Q: What does PBE+U give for Ni2LiP2O8 in P21/c, monoclinic?
A: The formation energy per atom is -2.19 eV/atom.

Q: What does DFT (PBE) give for Ni2Co4Hf3Si6 in F222, orthorhombic (-0.5% biaxial strain in the (001) plane)?
A: The electronic DOS in a window of about ±0.4 eV centered on the Fermi energy is 0.626 states/eV per atom.